## Hg₃Zn₃S₄Te₂ in No. 8
DFT (r2SCAN) results
density: 6.384 g/cc
mean nearest-neighbor separation: 2.453 Å
unit cell dimension a: 15.32 Å
unit-cell parameter b: 4.182 Å
unit cell dimension c: 9.958 Å
β (conventional cell): 105.6 °

## Ca2AlF8 in C2/m
DFT (r2SCAN) results
mean atomic volume: 12.6 Å³ per atom

## Ti2Li in I4/mmm
HISS results
remark: without LO-TO splitting
highest-frequency Γ mode without LO–TO splitting: 325 cm-1

## YScAlN3 in P3m1, +1% uniaxial strain along [0001]
PET-OMat-S (machine-learned potential) results
strain energy Es: 1.333 meV atom⁻¹
uniaxial stress σ (positive in tension): 3.724 GPa